DFT results

Al2SeO6 (Pnnm) by r²SCAN+rVV10 => density ρ 4.53 g cm⁻³, E_hull (compound itself excluded from the hull) 20 meV atom⁻¹, energy of cohesion 5.18 eV per atom
intermetallic Li2Ni3Zn4 (P-3m1) by r2SCAN meta-GGA => average volume per atom 11.8 Å³ per atom
Y7ZrSi8O28 (P1) by r2SCAN meta-GGA => formation energy -3.44 eV per atom
baddeleyite-type TaON by r2SCAN meta-GGA => shear modulus 142 GPa, E 366 GPa